Compound; Case; Theory; Remark; Standard Gibbs energy change at 25 °C [kJ/mol]
aqueous conversion of [Fe(C10H12N2O8)(OH)]²⁻ (pentagonal bipyramidal, sextet, ligand bound by 2 amine N and 4 carboxyl O) to [Fe(C10H12N2O8)(OH)]²⁻ (octahedral, sextet, ligand bound by 2 amine N and 3 carboxyl O); ligand, in any protonation state: ethylenediaminetetraacetate; ωB97M-V/SMD//B3LYP-D4 with 12 explicit outer waters and a learned potential's vibrations; "not checked against measurements; unsure by about 10 kJ/mol"; 8.0
aqueous conversion of [VO(C6H4O2)(H2O)3] (distorted octahedral, doublet, ligand bound by 2 phenolic O) to [VO(C6H4O2)(H2O)2] (square pyramidal, doublet, ligand bound by 2 phenolic O); "balanced by liquid water; ligand, in any protonation state: catecholate"; PBE0-D3(BJ)/SMD//B3LYP-D4 with no outer waters; not checked against measurements; -8.8
aqueous conversion of [Co(C4H5O6)(H2O)4]²⁺ (octahedral, singlet, ligand bound by 1 alcohol OH and 1 carboxyl O, protonated at alcohol O, carboxyl O and coordinated alcohol O) to [Co(C4H5O6)(H2O)5]²⁺ (octahedral, singlet, ligand bound by 1 carboxyl O, protonated at alcohol O ×2 and carboxyl O); "balanced by liquid water; ligand, in any protonation state: L-tartrate"; ωB97M-V/SMD//B3LYP-D4 with 12 explicit outer waters and a learned potential's vibrations; "not checked against measurements; unsure by about 10 kJ/mol"; 26.0
the aqueous conversion of [BaF(OH)(H2O)4] (octahedral, singlet) to [BaF(OH)(H2O)6] (dodecahedral, singlet); balanced by liquid water; ωB97M-V/SMD//B3LYP-D4 with 12 explicit outer waters and a learned potential's vibrations; "not checked against measurements; unsure by about 10 kJ/mol"; 7.0